Computed values

We ran LDA on MoRu (space group Pmma) (on the lattice of MoPt) and found that its near-Fermi-level density of states (DOS, window half-width ≈ 0.2 eV) is 1.309 states/eV per atom.
When orthorhombic MoV (space group Cmm2) is calculated with mBEEF, the near-Fermi-level density of states (DOS, window half-width ≈ 0.2 eV) is 0.830 states/eV per atom.
When orthorhombic Al5N2As3 (space group Imm2) is calculated with LAK, the near-Fermi-level density of states (DOS, window half-width ≈ 0.2 eV) is 0.024 states/eV per atom.
When orthorhombic In2Rh (space group Cmc21) is calculated with PBEsol, the near-Fermi-level density of states (DOS, window half-width ≈ 0.2 eV) is 0.424 states/eV per atom, the polycrystalline shear modulus in the Voigt-Reuss-Hill approximation is 32.15 GPa, the E_VRH is 86.68 GPa, the VRH Poisson's ratio is 0.348, the polycrystalline P-wave velocity is 4.035 km/s and the polycrystalline shear wave velocity is 1.948 km/s.
We ran r2SCAN on tetragonal Au2Nb (space group I4/mmm) and found that its near-Fermi-level density of states (DOS, window half-width ≈ 0.2 eV) is 0.643 states/eV per atom and its average Fermi velocity is 3.862 10⁵ m/s.
We ran rVV10 on tetragonal TiScO (space group P4/nmm) and found that its near-Fermi-level density of states (DOS, window half-width ≈ 0.2 eV) is 0.805 states/eV per atom, its polycrystalline shear modulus in the Voigt-Reuss-Hill approximation is 76.42 GPa, its E_VRH is 195.4 GPa, its C11 is 232.8 GPa, its C12 is 96.09 GPa and its C13 is 116.9 GPa.
When rhombohedral Cu3PtTa2 (space group R-3m) is calculated with HSE06, the near-Fermi-level density of states (DOS, window half-width ≈ 0.2 eV) is 0.565 states/eV per atom.
We ran rev-vdW-DF2 on orthorhombic Zn2MgLa (space group Amm2) and found that its near-Fermi-level density of states (DOS, window half-width ≈ 0.2 eV) is 0.568 states/eV per atom and its average Fermi velocity is 3.586 10⁵ m/s.
When Fe2P-type palladium silicide is calculated with LDA+SOC, the near-Fermi-level density of states (DOS, window half-width ≈ 0.2 eV) is 0.214 states/eV per atom.
When tetragonal IrNb7 (space group I4/mmm) (cell parameters taken from V7Ir) is calculated with PBEsol, the near-Fermi-level density of states (DOS, window half-width ≈ 0.2 eV) is 0.574 states/eV per atom.
We ran OFR2 on hexagonal AlZrGe (space group P-62m) and found that its near-Fermi-level density of states (DOS, window half-width ≈ 0.2 eV) is 0.643 states/eV per atom.
When Zr2CoNi (space group P21/m) is calculated with HSE06, the near-Fermi-level density of states (DOS, window half-width ≈ 0.2 eV) is 0.628 states/eV per atom.
We ran r²SCAN+rVV10 on cubic GaAu2Mn (space group Fm-3m) (under uniaxial strain of -1.2% in the [110] direction) and found that its near-Fermi-level density of states (DOS, window half-width ≈ 0.2 eV) is 0.357 states/eV per atom, its average Fermi velocity is 9.344 10⁵ m/s, its spin polarization near the Fermi level is -21.90 % and its highest spin magnetic moment among all atomic sites is 4.202 Bohr magnetons.
When trigonal PtSnTiTe6 (space group P3m1) is calculated with r2SCAN, the near-Fermi-level density of states (DOS, window half-width ≈ 0.2 eV) is 0.404 states/eV per atom.
We ran HSE12s on cubic GaGd3O (space group Pm-3m) (uniaxially strained by -3.6% along [001], zero transverse strain) (remark: not the ground state) and found that its near-Fermi-level density of states (DOS, window half-width ≈ 0.2 eV) is 0.449 states/eV per atom, its spin polarization near the Fermi level is 35.72 %, its highest spin magnetic moment among all atomic sites is 7.179 Bohr magnetons, its strain energy Es is 13.56 meV/atom and its uniaxial tensile stress (negative in compression) is -5.673 GPa.
We ran AM05 on tetragonal ZnNiSrGe2 (space group I4mm) and found that its near-Fermi-level density of states (DOS, window half-width ≈ 0.2 eV) is 0.459 states/eV per atom.
We ran HSE06 on orthorhombic Mo5Ta (space group Cmmm) (-1% biaxial strain parallel to (001)) and found that its near-Fermi-level density of states (DOS, window half-width ≈ 0.2 eV) is 0.413 states/eV per atom, its strain energy Es is 4.344 meV/atom and its ⟨σ∥⟩ (tension positive) is -4.127 GPa.
We ran r2SCAN on tetragonal IrTiSr (space group P4/nmm) and found that its near-Fermi-level density of states (DOS, window half-width ≈ 0.2 eV) is 1.042 states/eV per atom, its direction-averaged ωp is 2.675 eV, its free-carrier plasma energy in the ab plane is 3.150 eV, its bare c-axis plasma frequency ωp,c is 1.271 eV, its ρ0λ averaged over transport directions is 18.74 10⁻¹⁶ Ω m² and its ρ0λ within the basal plane is 13.84 10⁻¹⁶ Ω m².
We ran HSE06 on tetragonal NiRuSc2 (space group P4/mmm) (at p = 5 GPa) and found that its near-Fermi-level density of states (DOS, window half-width ≈ 0.2 eV) is 0.275 states/eV per atom.
When trigonal Pd2HfP2 (space group P-3m1) is calculated with HSE06, the near-Fermi-level density of states (DOS, window half-width ≈ 0.2 eV) is 0.371 states/eV per atom, the polycrystalline shear modulus in the Voigt-Reuss-Hill approximation is 51.11 GPa, the E_VRH is 138.7 GPa, the C11 is 248.1 GPa, the C12 is 133.0 GPa and the C13 is 116.3 GPa.
When cubic InSn3O (space group Pm-3m) (+1% biaxial strain parallel to (001)) is calculated with HSE06, the near-Fermi-level density of states (DOS, window half-width ≈ 0.2 eV) is 0.373 states/eV per atom, the strain energy Es is 1.471 meV/atom and the ⟨σ∥⟩ (tension positive) is 1.071 GPa.
We ran r²SCAN+rVV10 on Mn2Mo (space group I4/mmm) (remark: doubtful) and found that its near-Fermi-level density of states (DOS, window half-width ≈ 0.2 eV) is 0.907 states/eV per atom, its average Fermi velocity is 2.790 10⁵ m/s, its spin polarization near the Fermi level is -42.75 % and its highest spin magnetic moment among all atomic sites is 3.212 Bohr magnetons.
When LaCoIn5 (space group P4/mmm) is calculated with r2SCAN, the near-Fermi-level density of states (DOS, window half-width ≈ 0.2 eV) is 0.379 states/eV per atom.
We ran MS0 on orthorhombic tantalum disilicide (TaSi2) (space group Cmcm) and found that its near-Fermi-level density of states (DOS, window half-width ≈ 0.2 eV) is 0.382 states/eV per atom.